r2SCAN meta-GGA gives a Ga atom (neighbours O at 1.80, 1.80 and 1.85 Å; nearest metal Ga at 3.18 Å; 1.88 Å from the defect) at an O vacancy with one H 3.7 Å away (charge 0; as H on metal; the missing O was bonded to 3 Ga; the metals nearest to the vacant site are Ga at 1.8 Å, Ga at 1.9 Å, In at 2.7 Å, Ga at 2.9 Å and Ga at 3.8 Å) in a-InGaO (In:Ga = 1:2) (remark: a learned potential made the glass; this form is never the stable one in HSE06) a net s spin on the atom (in its PAW sphere) of 0.015 electrons, a net p spin on the atom (in its PAW sphere) of 0.021 electrons and a net d spin on the atom (in its PAW sphere) of 0.009 electrons.